DFT results

* reaction Hf(cyclo[CCHCHCHCH])Cp(NH)* → Hf(cyclo[CCHCHCHCH])(Cp)* + NH* on Hf/N-terminated HfN(100): rev-vdW-DF2 (remark: this method puts whole depositions too far uphill) ΔrE for separately adsorbed species 1.93 eV